[r2SCAN+rVV10] a-SiO₂ slab with 4.1 surface OH per nm², reaction O-H* + MoCl5 → O-MoCl4* + HCl at a full inhibitor layer of benzoic acid (bound by PhCOOH + OH* → C7H5O2* + H2O; 3.4 per nm²), less one molecule per cell,, simulation cell cross-section 1.45 nm² (remark: not checked against measurements; one patch of a glass that a learned potential made; the slab has a lower form): transition-state energy referenced to the reactants at infinite separation = 0.35 eV, Ea from the adsorbed state = 1.66 eV, transition-state energy difference between the inhibited and uninhibited surfaces (inhibited − uninhibited, each at its best site) = 0.76 eV, reaction energy with the products still adsorbed, referenced to the separated reactants = 0.00 eV, reaction energy to the fully separated products, referenced to the separated reactants = 0.08 eV
[transition-state theory on HSE06-D3(BJ)//r2SCAN+rVV10] a-HfO₂ slab with 6.7 surface OH per nm², reaction [C3H7O]* + Hf(NMe2)4 → NMe2* + [C3H7O]Hf(NMe2)3 (Hf(NMe2)4 = tetrakis(dimethylamido)hafnium) at a full inhibitor layer of isopropanol (bound by iPrOH + OH* → C3H7O* + H2O; 5.0 per nm²), less one molecule per cell,, surface cell area 1.19 nm², p = 10 Pa (remark: not checked against measurements; an unconfirmed saddle; one patch of a glass that a learned potential made; with estimated vibrations): log10 of the net rate per site in s⁻¹ at 150 °C, for this reaction in the absence of competing ones = -38.0, log10 of the net rate per site in s⁻¹ at 250 °C, for this reaction in the absence of competing ones = -32.2, log10 of the net rate per site in s⁻¹ at 350 °C, for this reaction in the absence of competing ones = -28.2
[rev-vdW-DF2//r2SCAN+rVV10] TiN(111) capped by 1 ML O in the next-layer N positions, with one in three O bearing H, reaction O-H* + Ru(PhEt)(Et-chd) → O-Ru(Et-chd)(PhEt·H)* (Ru(PhEt)(Et-chd) = (1-ethyl-1,4-cyclohexadiene)(ethylbenzene)ruthenium), simulation cell cross-section 0.93 nm² (remark: r2SCAN+rVV10 missed its lab check on barriers; a higher saddle may lie on the way; a structure isn't fully relaxed; crowded by its periodic images): Ea from the adsorbed state = 1.47 eV, transition-state energy referenced to the reactants at infinite separation = 0.25 eV
[r2SCAN+rVV10] bare Ru(0001), reaction SiC4H10* + SiC4H9* + H* → Si2C4H11* + C4H9* at a full inhibitor layer of butylsilane (bound by SiH3(nBu) → SiC4H10* + H2; 6.3 per nm²), 1.57 nm² cell: Bader net atomic charge of the reacting Ru at the saddle point = 0.17 e, Bader net atomic charge of the reacting Si at the saddle point = 0.79 e, Bader net atomic charge of the reacting C at the saddle point = -0.32 e
[transition-state theory on r2SCAN+rVV10] bare copper(111), reaction HfCl4 → HfCl3* + Cl* at a full inhibitor layer of butylsilane (bound by SiH3(nBu) → SiC4H11* + ½ H2; 6.1 per nm²), surface cell area 1.48 nm², p = 10 Pa (remark: not checked against measurements; a surface atom is drawn up, over an unknown barrier; from a constrained structure, not a true saddle; with estimated vibrations): Arrhenius activation energy referenced to the adsorbed state at 250 °C = 4.98 eV, log10 of the attempt frequency for reaction from the adsorbed state in s⁻¹ at 250 °C = 12.7, log10(k/s⁻¹) from the adsorbed state at 250 °C = -35.2, log10 of the reactive sticking coefficient at 250 °C = -49.8
[transition-state theory on optB88-vdW//r2SCAN+rVV10] bare tungsten(110), reaction Hf(NMe2)4 → Hf(NMe2)3* + NMe2* (Hf(NMe2)4 = tetrakis(dimethylamido)hafnium) at a full inhibitor layer of diethyl disulfide (bound by Et2S2 → 2 C2H5S*; 2.7 per nm²), less one molecule per cell,, surface cell area 1.48 nm², p = 10 Pa (remark: not checked against measurements; an unconfirmed saddle; the inhibitors move aside, over an unknown barrier; the reference layer relaxed to a lower form; with estimated vibrations): log10(k/s⁻¹) from the adsorbed state at 250 °C = 1.9
[transition-state theory on optB88-vdW//r2SCAN+rVV10] a-Al₂O₃ slab with 7.2 surface OH per nm², reaction [C6H5FN]* + MoCl5 → Cl* + [C6H5FN]MoCl4 at a full inhibitor layer of FC6H4NH2 (bound by FC6H4NH2 + OH* → C6H5NF* + H2O; 3.6 per nm²), surface cell area 1.11 nm², p = 10 Pa (remark: not checked against measurements; from a constrained structure, not a true saddle; in the adsorbed product the ligand only bridges to the surface; one patch of a glass that a learned potential made; the constraint may raise the top; the slab has a lower form; with estimated vibrations): log10 of the backward rate constant (s⁻¹) at 400 °C = 11.5